Calculated properties

DFT-r2SCAN gives bromine at an interstitial site in Al (aluminum) [Fm-3m] (lowest-energy site, Br coordinated by 4 Al) a Br Bader charge of -1.40 e and a Br Bader volume of 22.0 Å^3. r2SCAN on r2SCAN+rVV10 geometries predicts that a Br atom (bonded to Si, and to Ru of the surface; one of 3 alike) of intact adsorbed SiBr4 on clean (0001) surface of ruthenium (areal coverage of 0.99 per square nanometer) (remark: at best metastable, as a reacted form is lower) has a Q_Bader of Br (ground state) of -0.56 e, a net Bader charge of the core-ionized bromine atom, core-hole charge included of -0.06 e and a core-hole-induced increase in the adsorbate's Bader electron count (overestimates CT) of 0.80. r2SCAN on r2SCAN+rVV10 geometries predicts that a Br atom (bonded to Al of the surface; accepting an H bond from F) of reacted HBr (split into Br (on Al) and H (on F)) on AlN(0001) surface with three F atoms per four surface Al atoms (areal coverage of 1.00 per square nanometer) (remark: the slab has an unscreened polarization field; other products may be lower) has a Q_Bader of Br (ground state) of -0.64 e, a net Bader charge of the core-ionized bromine atom, core-hole charge included of 0.09 e and a core-hole-induced increase in the adsorbate's Bader electron count (overestimates CT) of 0.26. r2SCAN on r2SCAN+rVV10 geometries gives a Br atom (bonded to Br; accepting an H bond from O) of intact adsorbed Br2 on hydroxylated monoclinic HfO2(-111), with 2.3 terminal OH and 2.3 bridging OH per nm² (coverage 0.76 per nm²) a Q_Bader of Br (ground state) of -0.19 e, a net Bader charge of the core-ionized bromine atom, core-hole charge included of 0.29 e and a core-hole-induced increase in the adsorbate's Bader electron count (overestimates CT) of 0.36. DFT-r2SCAN predicts that interstitial Br in IrAl [Pm-3m] (most stable site, Br next to 2 Al and 4 Ir) (remark: the real crystal is probably full of vacancies, unlike this ideal one) has a Br Bader charge of -0.74 e and a Br Bader volume of 15.6 Å^3. DFT-r2SCAN predicts that bromine at an interstitial site in IrSi (iridium monosilicide) [Pnma] (minimum-energy configuration, Br_Si plus kicked-out Si, Br coordination 6 Ir + 3 Si, off-lattice host Si) has a Br Bader charge of -0.17 e and a Br Bader volume of 16.9 Å^3.